Simulation summary

1. CsO8ScSe2 (P-3m1), on the lattice of ScTlSe2O8: MS2 (remark: doubtful) hole effective mass (harmonic mean over directions) 2.886 m₀
2. MgPo (F-43m): HSE06 computed VBM–CBM gap 1.82 eV
3. LaZn3Al (I4mm), at 2 GPa: PBEsol mean atomic volume 18.8 Å³/atom
4. BaNiPb3 (I4mm): PBEsol formation energy per atom -0.33 eV atom⁻¹
5. Co3Rh (Imm2): PBEsol formation energy per atom 0.04 eV atom⁻¹
6. Fe2Ni (P-3m1): LDA DOS near E_F (about ±0.2 eV) 1.416 states/eV per atom, average Fermi velocity 2.433 10⁵ m/s, spin polarization near the Fermi level -47.97 %, largest local magnetic moment (spin contribution) 2.378 μB
7. B4BiAsSb2 (Amm2): MACE-MPA-0 (machine-learned potential) frequency of the lowest Γ-point optical mode (negative values denote imaginary frequencies) 80.00 cm^-1
8. ZrTaV4 (I-4m2): PET-OMAD-S (machine-learned potential) energy relative to the ordered Pmma structure 5.343 meV per atom
9. Ta3Nb2Ni (Cmmm): MACE-MPA-0 (machine-learned potential) formation energy per atom -0.04 eV atom⁻¹
10. sulfur(IV) oxide (SO2) (Aea2), at 6 GPa: EV93 hole effective mass (harmonic mean over directions) 1.559 m₀
11. CoF6Sn (I4/m), spins ferromagnetic: vdW-DF-cx magnetic moment per atom 0.38 μB/atom
12. CaIn9Ir2 (P6/mmm): MACE-MPA-0 (machine-learned potential) formation energy per atom -0.19 eV atom⁻¹
13. krypton (Kr) (P63/mmc), -1% uniaxial strain along [1-100]: HSE06+D3 computed VBM–CBM gap 8.64 eV; vs experiment: unstrained Kr (solid, Fm-3m): band gap 11.61 eV
14. AsHgSb (P3m1): r2SCAN mean atomic volume 27.3 Å³/atom
15. Pb2SSnTe2 (Imm2): PET-MAD-S 1.6 (machine-learned potential) (remark: without LO-TO splitting) highest-frequency Γ mode without LO–TO splitting 149 cm^-1
16. Sn5Se5S (Cm): HSE06 (remark: doubtful: it includes the strain energy of another functional's geometry) formation energy per atom -0.35 eV atom⁻¹